Computed values

crystal & space group & system & experiment & method & result \\
\hline
hexagonal close-packed rhenium & - & at 2.5 GPa & - & DFT (PBE) & mean density of states in a window of roughly ±0.2 eV centred on E$_F$ 0.844 states/eV per atom; average Fermi velocity 5.560 10⁵ m/s \\
Pb$_5$Zn$_3$S$_7$Se & #156 & - & - & DFT (PBE) & computed smallest direct gap 1.222 eV \\
rutile NbO2 & P42/mnm & - & formation enthalpy = -797 kJ/mol (rutile type) & DFT (PBEsol) & formation energy -2.65 eV per atom \\
molybdenum diselenide & #160 & on the lattice of MoS2 & - & rev-vdW-DF2 & wavenumber of the lowest-lying optical phonon at the Brillouin zone centre (negative if imaginary) 177.2 cm^-1 \\